First-principles data

r²SCAN run on HfTi2S (Cmcm, no. 63) finished: elastic constant C44 = 82.9 GPa, elastic constant C55 = 107 GPa, elastic constant C66 = 96.2 GPa
r²SCAN run on CuAuSb3 (P-6c2, no. 188) finished: mean Bader atomic volume of copper = 14.2 Å^3, mean Bader atomic volume of gold = 21.9 Å^3, mean Bader atomic volume of antimony = 25.7 Å^3
r²SCAN run on ScCoNiGa (F-43m, no. 216) finished: elastic constant C11 = 213 GPa, elastic constant C12 = 99.0 GPa, elastic constant C44 = 93.0 GPa
r²SCAN run on La2PdSi (Amm2, no. 38) finished: Bader partial charge averaged over La sites = 1.37 e, Bader partial charge averaged over Pd sites = -1.38 e, Bader partial charge averaged over Si sites = -1.37 e